## amorphous HfO2 with 6.7 OH/nm², reaction MoO2Cl2 → MoO2Cl* + Cl* at a full inhibitor layer of butylphosphonic acid (bound by BuPO3H2 + OH* → PC4H10O3* + H2O; 3.3 per nm²), 1.19 nm² cell
r2SCAN+rVV10 results
remark: not checked against measurements; an unconfirmed saddle; one patch of a glass that a learned potential made
apparent activation energy relative to the separated reactants: -0.10 eV
activation barrier from the adsorbed state: 0.66 eV
change in transition-state energy due to the inhibitor (inhibited − uninhibited, most favorable site on each): 1.64 eV

## bare TiN(100) slab, reaction HfCl4 → HfCl3* + Cl* at a full inhibitor layer of pyridine (bound by pyridine → C5H4N* + ½ H2; 4.5 per nm²), less one molecule per cell,, 1.78 nm² cell
rev-vdW-DF2//r2SCAN+rVV10 results
remark: not checked against measurements; an unconfirmed saddle; other bonds change too
apparent activation energy relative to the separated reactants: 0.08 eV
activation barrier from the adsorbed state: 0.82 eV
change in transition-state energy due to the inhibitor (inhibited − uninhibited, most favorable site on each): 1.75 eV

## hydroxylated monoclinic ZrO2(-111), with 4.5 bridging OH per nm², reaction O-H* + MoCl5 → O-MoCl4* + HCl at a full inhibitor layer of acetylacetone (enol) (bound by Hacac + OH* → C5H7O2* + H2O; 3.0 per nm²), less one molecule per cell,, 1.33 nm² cell
rev-vdW-DF2//r2SCAN+rVV10 results
remark: not checked against measurements; from a constrained structure, not a true saddle; the reference layer relaxed to a lower form; the top may be a constrained point on the way into the layer
apparent activation energy relative to the separated reactants: -0.08 eV
change in transition-state energy due to the inhibitor (inhibited − uninhibited, most favorable site on each): 1.62 eV

## clean W(110), reaction [C5H7O2]* + Ru(tmm)(CO)3 → [C5H7O2]Ru(tmm)(CO)2* + CO (Ru(tmm)(CO)3 = tricarbonyl(trimethylenemethane)ruthenium) at a full inhibitor layer of acetylacetone (enol) (bound by Hacac → C5H7O2* + ½ H2; 2.7 per nm²), 1.48 nm² cell
optB88-vdW//r2SCAN+rVV10 results
remark: not checked against measurements; a higher saddle may lie on the way; the top may be a constrained point on the way into the layer
apparent activation energy relative to the separated reactants: 2.27 eV

## a-Si3N4, reaction Si-N + H2S → Si-SH + H-N of one molecule with one Si-N bond, at one 1.81 Å bond picked as typical, with the attacked Si bonded to 4 N, and the leaving N to 3 Si at angles of 114° and 125° to the bond
r2SCAN on r2SCAN+rVV10 geometries results
remark: barely checked against measurements; a learned potential made the glass; other bonds change too; probably about 0.2 eV too low, to judge by coupled cluster on molecules; the highest of 2 saddles; a higher saddle may lie on the way
E_TS (vs. free gas + empty glass): 5.33 eV

## amorphous Al2O3 with 7.2 OH/nm², reaction O-H* + Mo(PhEt)2 → O-Mo(PhEt)(PhEt·H)* (Mo(PhEt)2 = bis(ethylbenzene)molybdenum) at a full inhibitor layer of acetylacetone (enol) (bound by Hacac + OH* → C5H7O2* + H2O; 3.6 per nm²), 1.11 nm² cell
HSE06-D3(BJ)//r2SCAN+rVV10 results
remark: not checked against measurements; a higher saddle may lie on the way; one patch of a glass that a learned potential made; the slab has a lower form
apparent activation energy relative to the separated reactants: 4.29 eV
change in transition-state energy due to the inhibitor (inhibited − uninhibited, most favorable site on each): 3.93 eV

## amorphous SiO2 with 4.1 OH per nm², reaction [C5H12O2Si]H* + RuO4 → [C5H12O2Si]ORuO2(OH)* at a full inhibitor layer of trimethoxy(propyl)silane (bound by Si(nPr)(OMe)3 + H* → SiC5H13O2* + CH4O; 2.8 per nm²), less one molecule per cell,, 1.45 nm² cell
r2SCAN+rVV10 results
remark: not checked against measurements; one patch of a glass that a learned potential made; the slab has a lower form
apparent activation energy relative to the separated reactants: 0.26 eV
activation barrier from the adsorbed state: 0.95 eV
reaction energy to the adsorbed products, relative to the separated reactants: -1.74 eV

## amorphous MoO3 with 4.1 OH/nm² (model of the native oxide on Mo), reaction [C4H9O3P]H* + MoO2Cl2 → [C4H9O3P]MoO2Cl* + HCl at a full inhibitor layer of butylphosphonic acid (bound by BuPO3H2 + OH* → PC4H10O3* + H2O; 3.4 per nm²), 1.46 nm² cell
ωB97M-V//r2SCAN+rVV10 results
remark: not checked against measurements; from a constrained structure, not a true saddle; one patch of a glass that a learned potential made
apparent activation energy relative to the separated reactants: -0.25 eV
activation barrier from the adsorbed state: 0.49 eV

## bare Cu(111), reaction [C4H9S]* + TaCl5 → Cl* + [C4H9S]TaCl4 at a full inhibitor layer of butanethiol (bound by BuSH → C4H9S* + ½ H2; 6.1 per nm²), 1.48 nm² cell
rev-vdW-DF2//r2SCAN+rVV10 results
remark: not checked against measurements; the top may be a constrained point on the way into the layer
apparent activation energy relative to the separated reactants: 4.24 eV

## clean Mo(110), reaction Mo(CO)6 → Mo(CO)5* + CO* at a full inhibitor layer of trimethoxy(phenyl)silane (bound by SiPh(OMe)3 → SiC9H13O3* + ½ H2; 1.3 per nm²), less one molecule per cell,, 1.54 nm² cell
r2SCAN+rVV10 results
remark: not checked against measurements; from a constrained structure, not a true saddle
apparent activation energy relative to the separated reactants: -5.48 eV
change in transition-state energy due to the inhibitor (inhibited − uninhibited, most favorable site on each): -0.16 eV

## organosilicate glass (SiCOH) with CH2 as a quarter of its bridges (modelled as Si32C16O48H32), reaction Si-O + HF → Si-F + H-O of one molecule with one Si-O bond, at one 1.62 Å bond picked for a low product, with the attacked Si bonded to 4 O, and the leaving O to 2 Si at an angle of 162° to the bond
r2SCAN+rVV10 results
remark: barely checked against measurements; the glass is a bond-switching model; probably about 0.2 eV too low, to judge by coupled cluster on molecules
E_TS (vs. free gas + empty glass): 0.60 eV
E_a (from the molecule's lowest state next to the bond): 1.04 eV

## clean Ru(0001), reaction [C7H5O]* + Ru(tmm)(CO)3 → [C7H5O]Ru(tmm)(CO)2* + CO (Ru(tmm)(CO)3 = tricarbonyl(trimethylenemethane)ruthenium) at a full inhibitor layer of benzaldehyde (bound by benzaldehyde → C7H5O* + ½ H2; 2.5 per nm²), less one molecule per cell,, 1.57 nm² cell
rev-vdW-DF2//r2SCAN+rVV10 results
remark: not checked against measurements
apparent activation energy relative to the separated reactants: 1.09 eV
activation barrier from the adsorbed state: 1.74 eV
reaction energy to the adsorbed products, relative to the separated reactants: -0.84 eV
overall energy change of reaction from isolated reactants to isolated products: 0.95 eV

## amorphous Ta2O5 with 4.7 OH/nm², reaction [C5H7O2]* + Ru(tmm)(CO)3 → [C5H7O2]Ru(tmm)(CO)2* + CO (Ru(tmm)(CO)3 = tricarbonyl(trimethylenemethane)ruthenium) at a full inhibitor layer of acetylacetone (enol) (bound by Hacac + OH* → C5H7O2* + H2O; 3.1 per nm²), 1.27 nm² cell
HSE06-D3(BJ)//r2SCAN+rVV10 results
remark: not checked against measurements; an unconfirmed saddle; one patch of a glass that a learned potential made; the slab has a lower form
apparent activation energy relative to the separated reactants: 1.58 eV
activation barrier from the adsorbed state: 2.31 eV

## amorphous TiO2 with 4.1 OH/nm², reaction [C2H5O]* + Ru(tmm)(CO)3 → [C2H5O]Ru(tmm)(CO)2* + CO (Ru(tmm)(CO)3 = tricarbonyl(trimethylenemethane)ruthenium) at a full inhibitor layer of ethanol (bound by EtOH + OH* → C2H5O* + H2O; 4.1 per nm²), less one molecule per cell,, 1.46 nm² cell
r2SCAN+rVV10 results
remark: not checked against measurements; an unconfirmed saddle; one patch of a glass that a learned potential made
apparent activation energy relative to the separated reactants: 1.06 eV
activation barrier from the adsorbed state: 1.69 eV

## hydrogenated amorphous silicon nitride (a-SiN:H, 20 at.% H, Si44N62H26 supercell), reaction Si-H + H2S → Si-SH + H2 of one molecule with one Si-H bond, lowest found in a search over such bonds
rev-vdW-DF2 on r2SCAN+rVV10 geometries results
remark: barely checked against measurements; the glass is a bond-switching model; probably about 0.2 eV too low, to judge by coupled cluster on molecules
E_TS (vs. free gas + empty glass): 1.05 eV